First-principles data

crystal, symmetry, case, theory, volume [Å³ per atom]
Ga2AlBP4, Pm, -1.5% biaxial strain in the (001) plane, RPBE+D3, 18
RbAlH4, I-4m2, -, PET-OMAD-S (machine-learned potential), 17
Cs2Tl2Br3Cl3, "Fmm2, #42", -, LDA, 34
SrPbTiSnO6, "Pmm2, #25", +3% (001) biaxial strain, LDA, 13